First-principles data

r2SCAN on HSE06 geometries run on rock salt MgO, P_O, charge +1, spin 1, about D3d symmetry, nucleus: Mg with 5 O at 1.93 to 2.15 Å and 1 P at 2.35 Å, 2.35 Å from the atom with the most spin, mean of 6 alike finished: ²⁵Mg quadrupolar coupling constant CQ = -8.11 MHz, site spin magnetisation (Voronoi-cell integration) = 0.037 electrons